DFT results

Compound, Symmetry, System, Theory, Result
Ge1 Mn4 Si3 Sr2, #38, at a pressure of 8 GPa, HSEsol, computed band gap 0.00 eV
Al2 S2 Se3, #8, lattice parameters set to Ga2Se3S2 values, r²SCAN, bulk modulus B_0 23 GPa
Fe2 In1 Nb2, #127, -, GGA-PBEsol, electronic DOS in a window of about ±0.2 eV centered on the Fermi energy 0.825 states/eV per atom
Ca2ScNbO6, Fm-3m, -, HSE06+BSE, binding energy of the first direct exciton 0.485 eV; n_BSE(589 nm) 2.274
C26H26S2, #2, at a pressure of 1 GPa, r2SCAN+rVV10, computed min. direct gap 2.453 eV
Na3 S1 Se3 V1, #160, -, GGA-PBEsol, formation enthalpy -0.86 eV atom⁻¹
As1 In1 Sc2 Y1, #123, -, r²SCAN, mass density 4.558 g/cm³; average distance from each atom to its closest neighbor 2.750 Å; a-axis lattice constant 5.024 Å; length of lattice vector c 5.319 Å; avg. NN distance at the As site (6 neighbors) 2.561 Å
Cd1 Cs2 F4, #139, lattice parameters set to Cs2MnF4 values, HSEsol, "elastic tensor component C44 7.15 GPa; VRH Poisson's ratio 0.371; speed of sound (longitudinal, polycrystalline) 3.813 km s⁻¹; S-wave velocity of the polycrystalline material 1.728 km s⁻¹; Debye temperature from elastic constants 216.8 K"